CoFeSi2Sr [I-4m2], (001) in-plane biaxial strain of +1.5% by r²SCAN => density of states within about 0.2 eV of the Fermi level 0.534 states/eV per atom, energy relative to the unstrained cell 5.633 meV/atom, mean in-plane stress, positive in tension 3.615 GPa
CoIrNbRu [Pmmm], (001) in-plane biaxial strain of -1.6% by HSE06 => density of states within about 0.2 eV of the Fermi level 0.462 states/eV per atom, mean Fermi velocity 6.030 10⁵ m/s, energy relative to the unstrained cell 11.82 meV/atom, mean in-plane stress, positive in tension -8.935 GPa
AlCo2Si [Fm-3m], (110) in-plane biaxial strain of +0.8% by TPSS => density of states within about 0.2 eV of the Fermi level 0.285 states/eV per atom, mean Fermi velocity 6.226 10⁵ m/s, spin polarisation near the Fermi level 62.39 %, largest spin moment on one atom 0.629 μB
CaMg6Y [P-6m2] by HSE06 => density of states within about 0.2 eV of the Fermi level 0.638 states/eV per atom
Ga5HfTi2 [I4mm] by r²SCAN => density of states within about 0.2 eV of the Fermi level 0.510 states/eV per atom
Al3SnZn2 [P4/mmm] by vdW-DF-cx => density of states within about 0.2 eV of the Fermi level 0.431 states/eV per atom
AgBaGa2Zn [I-4m2] by HSE06 => density of states within about 0.2 eV of the Fermi level 0.465 states/eV per atom, shear modulus (Hill average) 26.98 GPa, Young's modulus (Hill average) 68.54 GPa, elastic constant C11 97.16 GPa, elastic constant C12 11.59 GPa, elastic constant C13 39.58 GPa
CrRh4 [I4/m], +1% uniaxial strain parallel to [100] by rev-vdW-DF2 => density of states within about 0.2 eV of the Fermi level 1.139 states/eV per atom, spin polarisation near the Fermi level 17.47 %, largest spin moment on one atom 1.928 μB
Co3N [P6322], +1.5% uniaxial strain along [0001], other dimensions held by HSE06 (remark: doubtful: the cell isn't fully relaxed) => density of states within about 0.2 eV of the Fermi level 0.141 states/eV per atom, spin polarisation near the Fermi level -43.15 %, largest spin moment on one atom 2.102 μB, energy relative to the unstrained cell 71.64 meV/atom, uniaxial stress, positive in tension 3.300 GPa
Al5Ru [P4/mmm] by LDA => density of states within about 0.2 eV of the Fermi level 0.308 states/eV per atom
S2Se2WZr [P3m1] by BEEF-vdW => density of states within about 0.2 eV of the Fermi level 0.273 states/eV per atom
In3Al2N4Sb [R3m] by r²SCAN => density of states within about 0.2 eV of the Fermi level 0.108 states/eV per atom
AgCu3Hg2 [P-3m1] by LDA => density of states within about 0.2 eV of the Fermi level 0.290 states/eV per atom
Ag2CV2 [R-3m] by PBEsol => density of states within about 0.2 eV of the Fermi level 0.716 states/eV per atom, shear modulus (Hill average) 61.17 GPa, Young's modulus (Hill average) 161.9 GPa, elastic constant C11 269.4 GPa, elastic constant C12 93.77 GPa, elastic constant C13 103.1 GPa
AgPt2Zr [P4/mmm] by r²SCAN => density of states within about 0.2 eV of the Fermi level 0.270 states/eV per atom, mean Fermi velocity 7.124 10⁵ m/s, Drude plasma energy (mean over directions) 4.765 eV, Drude plasma energy (in the basal plane) 5.141 eV, Drude plasma energy (along c) 3.908 eV, resistivity times mean free path, ρλ (mean over directions) 16.59 10⁻¹⁶ Ω m²
Au2As [Fm-3m] by AM05 => density of states within about 0.2 eV of the Fermi level 0.289 states/eV per atom, mean Fermi velocity 8.304 10⁵ m/s
Al3Ru2 [I4/mmm] by r²SCAN => density of states within about 0.2 eV of the Fermi level 0.244 states/eV per atom, Drude plasma energy (mean over directions) 4.411 eV, Drude plasma energy (in the basal plane) 4.963 eV, Drude plasma energy (along c) 3.021 eV, resistivity times mean free path, ρλ (mean over directions) 16.90 10⁻¹⁶ Ω m², resistivity times mean free path, ρλ (in the basal plane) 13.66 10⁻¹⁶ Ω m²
Al4InLa2Sn3 [Amm2], lattice fixed to that of La2InGa3Al4 by PBEsol => density of states within about 0.2 eV of the Fermi level 0.470 states/eV per atom
As2F2H4Sn [C2/m] by rVV10 => density of states within about 0.2 eV of the Fermi level 0.043 states/eV per atom
Cu2PtRh [Cmmm], lattice fixed to that of PtAgCu2 by LDA+SOC => density of states within about 0.2 eV of the Fermi level 1.522 states/eV per atom, largest spin moment on one atom 0.000 μB
O3V [P6322] by LDA+U (remark: doubtful: the run may have ended in a false, metastable or unconverged electronic or spin state) => density of states within about 0.2 eV of the Fermi level 0.865 states/eV per atom, largest spin moment on one atom 0.000 μB
AlB2-type HfB2 [P6/mmm], +3% uniaxial strain along [11-20], other dimensions held by HSE06 => density of states within about 0.2 eV of the Fermi level 0.091 states/eV per atom, energy relative to the unstrained cell 16.58 meV/atom, uniaxial stress, positive in tension 17.45 GPa
SnSi9 [R3m], on the lattice of GeSi9 by LDA => density of states within about 0.2 eV of the Fermi level 0.079 states/eV per atom
Zr5Mo [Cmmm] by PBEsol => density of states within about 0.2 eV of the Fermi level 1.293 states/eV per atom, shear modulus (Hill average) 35.12 GPa, Young's modulus (Hill average) 94.70 GPa, Poisson's ratio (Hill average) 0.348, longitudinal speed of sound in a polycrystal 4.546 km/s, transverse speed of sound in a polycrystal 2.193 km/s